Task: estimate the ωB97X-D3(BJ) result for gaseous Ni(EtCp)⁻ (triplet, anion of: (ethylcyclopentadienyl)nickel) (remark: a ground state's spin is unsure).
Answer: zero-point vibrational energy (ZPVE) 3.758 eV

Task: estimate the HSE06 result for substitutional N at the O site in a-InGaZnO with In:Ga:Zn = 1:4:1 (O site, originally CN = 3 with r(O–Ga) = 1.81, 1.93, 1.94 Å, EC − EF = 0, w.r.t. ½N2 and ½O2) (remark: a learned potential made the glass; not checked against measurements, and a related check on crystals missed; one site in one model).
Answer: formation energy in charge state +1 5.74 eV

Q: What does scalar-relativistic r2SCAN give for an isolated pair of neutral Al and Nb atoms (lowest electronic state found, positive if the Nb end is positive)?
A: The dipole at 1.8 Å internuclear separation is 2.91 D, the dipole at 2 Å internuclear separation is 1.02 D, the dipole at 2.2 Å internuclear separation is 1.26 D and the dipole at 2.4 Å internuclear separation is 1.33 D.

Task: estimate the rev-vdW-DF2 result for MeCp adsorbed on Ir(211) (remark: this method missed its lab check).
Answer: E_form using CH4 gas and H2 gas as references 3.53 eV

Task: estimate the HISS result for Rh incorporated on the Zr sublattice in monoclinic zirconium(IV) oxide (net magnetization 2 μB (q = +1), 1 μB (q = 0)) (remark: such values missed their lab check).
Answer: vertical emission energy for recombination of a conduction band electron with the defect in charge state +1 3.90 eV and vertical photoionisation energy for electron release from charge state 0 5.81 eV

Q: What does HSE06 give for diffusion of interstitial F in zinc-blende gallium monoarsenide (path: the lowest for long-range travel, charge -1)?
A: The migration barrier Em is 1.02 eV.

Task: estimate the PBE0-D3(BJ)//ωB97X-D3(BJ) result for the gas-phase dissociative electron attachment e⁻ + Se(OMe)2 → Se(OMe) + OCH3⁻ (remark: not checked against measurements).
Answer: minimum energy thermochemically required for the reaction at 0 K 0.90 eV

Task: estimate the HSE06-D3(BJ)//r2SCAN+rVV10 result for the reaction GaCH3(g) → GaCH3* (adsorption of a growth species) on clean Si(001)-2×1, with its top layer of As (2.36 nm² surface cell) (remark: a bond of the slab itself opens; its k-points omit Γ, so the gap may be too wide).
Answer: theoretical gap of the thin slab with its surface states (before adsorption) 2.22 eV, highest occupied level of the slab (before adsorption, relative to vacuum) -6.08 eV, lowest unoccupied level of the slab (before adsorption, relative to vacuum) -3.86 eV, theoretical gap of the thin slab with its surface states (with the molecule adsorbed) 2.20 eV, highest occupied level of the slab (with the molecule adsorbed, relative to vacuum) -5.91 eV and lowest unoccupied level of the slab (with the molecule adsorbed, relative to vacuum) -3.71 eV

Q: What does HSE06 (relaxed in HSE06) give for N on O's site in amorphous In-Ga oxide (In:Ga = 1:5) (at an O site originally bonded to Ga at 1.83 Å, Ga at 1.85 Å, In at 2.13 Å) (remark: a learned potential made the glass; not checked against measurements, and a related check on crystals missed; one site in one model)?
A: The effective Hubbard correlation energy U of the defect is 0.69 eV.

Task: estimate the RPBE on rescaled r2SCAN geometries result for an isolated 0.64 nm thick (0001) slab of elemental ruthenium (Ru) [P63/mmc, #194] (3 atomic planes, ordered array of 7.9 O adatoms per nm² on the upper surface).
Answer: density of states at the Fermi energy per conductor atom 1.07 states/(eV atom)

Task: estimate the r2SCAN result for Pca21-phase Hf0.5Zr0.5O2 doped with 3.12% Gd and 3.12% Sc (cation-site basis) and containing 1.56% compensating O vacancies (O-site basis) (stress-free, Hf15Zr15GdScO63 SQS supercell, one configuration) (remark: not checked against measurements).
Answer: a lattice parameter 5.267 Å, lattice constant b 5.059 Å and c 5.098 Å

Q: What does r2SCAN+rVV10 give for Mo(C6H6)2 adsorbed on amorphous Ta2O5 with 4.7 OH per nm² (1.27 nm² cell) (remark: not checked against measurements; a structure isn't fully relaxed; one patch of a glass that a learned potential made; the slab has a lower form)?
A: The energy of molecular adsorption, with negative values meaning bound is -1.20 eV.